Calculated properties

DFT (r2SCAN) gives ordered In0.2Al0.8Sb in Cm, #8 (remark: doubtful) an effective mass of electrons of 0.24 m_0.
PET-MAD-S 1.6 (machine-learned potential) predicts that LaAg2Al2 in I4/mmm (remark: doubtful: it relaxed to a cell whose proportions differ from the given one's by over 8%) has a volume per atom of 21.2 Å3/atom.
DFT-PBEsol predicts that ordered MgS0.8Te0.2 in I-4m2, #119 has a B_0 of 53 GPa.
hybrid DFT (HSE06) predicts that SrMg2Zn2Ga2 in R-3m, #166 has a theoretical electronic band gap of 0.00 eV.